Simulation summary

crystal	space group	theory	density of states within about 0.4 eV of the Fermi energy [states/eV per atom]
La₂Ni₃AgSi₄	P4̄m2, tetragonal	HISS	0.349